Computed values

N substituting for O (site 2 of 4) in KB2TaO6 in #31 (1/24 substitution) was studied in r²SCAN, where its net spin magnetic moment per cell equals 1 μ_B and its maximum spin magnetic moment on a single atom equals 0.669 μ_B. Ba3Ti2O6 in I4/mmm was studied in SevenNet-l3i5 (machine-learned potential), where its K0 equals 95 GPa. A freestanding sheet of Hf3Zr2S5Se5 in #8 (1-layer slab) was studied in rev-vdW-DF2 (remark: doubtful), where its conduction-band effective mass equals 0.37 m_0. HfZrN in #10 was studied in r²SCAN, where its calculated energy band gap equals 0.00 eV. Cd3Hg2Se2Te3 in #8 was studied in GW (G0W0@r²SCAN), where its calculated largest spacing between adjacent energy levels near the Fermi level equals 0.436 eV and its calculated E_LUMO − E_HOMO equals 0.436 eV. Within GGA-PBEsol, a neutral interstitial Cu atom in BaSrGa4O8 in #44 (28-atom host supercell, chemical potentials taken from the elemental phases) is found to have an energy of formation of 2.62 eV. Fe substituting for Co in SrCo2Al9 in #191 (1/4 substitution) was studied in BEEF-vdW, where its ΔE_sub equals 0.52 eV. Within HSEsol, Ca4S3(11-20) in #166 (9.9 Å thick) is found to have an electron work function of 2.36 eV. Within HSE, La substituting for Sc in Sc2TiRh5B2 in #127 (1/8 substitution) is found to have a ΔE_sub of 2.13 eV. In substituting for Zn in HfCuZn in #157 (1/9 substitution) was studied in r²SCAN+D3(BJ)-ATM, where its average DOS within approximately ±0.4 eV of the Fermi level equals 0.512 states/eV per atom. Within r²SCAN, ScZrRuGa(110) in #99 (9.2 Å thick) is found to have an average DOS within approximately ±0.2 eV of the Fermi level of 0.648 states/eV per atom. The (010) surface of Hf2ZrRhAu2Al3 in Amm2 (17.4 Å film) was studied in vdW-DF3-opt1, where its average DOS within approximately ±0.2 eV of the Fermi level equals 0.578 states/eV per atom. Within r²SCAN+D3(BJ), 1T-hafnium ditelluride is found to have an average DOS within approximately ±0.4 eV of the Fermi level of 0.192 states/eV per atom. Within r²SCAN+D4, a freestanding sheet of Te2Se in #186 (number of layers: 2) is found to have a cleavage energy of 0.32 J/m2. Within AM05, Sr2NiCuP2(11-20) in #187 (4.0 Å thick) is found to have an electron work function of 2.46 eV. Mg2Rh5NiB2 in P4/mbm was studied in r²SCAN+rVV10, where its average DOS within approximately ±0.4 eV of the Fermi level equals 0.471 states/eV per atom, its near-EF spin polarization equals -21.38 % and its maximum spin magnetic moment on a single atom equals 0.981 μ_B. NbPt2(110) in #71 (6.8 Å thick) was studied in GGA-PBEsol, where its electron work function equals 4.82 eV. thulium disilicate in #12 was studied in HSE (remark: not the ground state), where its calculated energy band gap equals 5.72 eV. A neutral missing Te atom (site 1 of 3) in ordered Mg0.25Hg0.75Te in #31 (supercell of 32 atoms) was studied in HSE, where its average outward breathing displacement of the defect's nearest neighbours equals -0.096 angstrom and its maximum host-atom displacement equals 1.854 angstrom. Within MS-B86bl, the (100) surface of CaPd2InGa in P4/nmm (8.7 Å film) (remark: doubtful: it includes the strain energy of another functional's geometry) is found to have an E_surf of 0.91 J/m2. Within MGGAC, ScRh2Si2(100) in #139 (3.9 Å thick) is found to have a calculated energy band gap of 0.00 eV. Within GGA-PBEsol, InSnSb in #160 (remark: without LO-TO splitting) is found to have a top zone-centre optical mode of 131 1/cm. Within r²SCAN, Cu substituting for Mg (site 1 of 5) in Mg15Y in #187 (1/45 substitution) is found to have a cell parameter a of 6.456 angstrom, a c lattice constant of 10.25 angstrom, a ⟨dNN⟩ (dopant site, 12-fold coordination) of 3.076 angstrom and a change in cell volume per atom of -1.413 %. Within HSE12s+SOC, the (110) surface of Li2MgIn in Fm-3m (14.1 Å film) is found to have a calculated energy band gap of 0.00 eV. Cu7Al6 in R-3m was studied in r²SCAN, where its ΔEf equals -0.16 eV per atom. Within SevenNet-0 (machine-learned potential), AgCu3 in #74 is found to have a ΔEf of 0.07 eV per atom. Within r²SCAN, a neutral Cl vacancy (site 1 of 2) in BaZnCl4 in Pbcn (24-atom cell, from the pure elements) is found to have an energy of formation of 4.03 eV. Hf substituting for Zr in ZrNi3Ge2 in P63/mmc (1 in 6) was studied in BLYP, where its average DOS within approximately ±0.4 eV of the Fermi level equals 0.636 states/eV per atom. Within LDA, In substituting for Sn in NbNi2Sn in #225 (1/8 substitution) is found to have an average DOS within approximately ±0.4 eV of the Fermi level of 0.682 states/eV per atom. Pd3CuGa2(110) in #123 (4.4 Å thick) was studied in GGA-PBEsol (remark: doubtful), where its electron work function equals 4.80 eV. Within PBEsol+DMFT, RhGaO4 in #109 is found to have a calculated energy band gap of 0.00 eV. Ga2Al3BSb6 in #8 was studied in MACE-MPA-0 (machine-learned potential), where its atomic volume equals 27.9 Å³ per atom.